Calculated properties

When the (110) facet of silicon ditelluride (space group Ibam) (terminated by Te over Te and 2 Si) is calculated with r2SCAN+rVV10, the outward relaxation of surface Te atoms relative to the slab center is -0.01 Å.
We ran HSE06 on a complex of substitutional C on the O site and substitutional Ti on the Ga site (CO–TiGa) in β-gallium(III) oxide (space group C2/m) (remark: the host may rearrange around C_O–Ti_Ga(+5); C_O–Ti_Ga(+5) may not be converged) and found that its metastable E(4+/5+) - E_VBM is 1.99 eV and its metastable E_CBM - E(4+/5+) is 2.19 eV.